DFT results

## Al,V-codoped polar orthorhombic HfO2 (Pca2₁) with 9.38% Al and 9.38% V on the cation sites, stress-free, one quasi-random Hf26Al3V3O64 cell, single domain, axis 1 the long one and 3 along the polarization as counted from fluorite
r2SCAN+rVV10 results
clamped-ion elastic constant C33: 460 GPa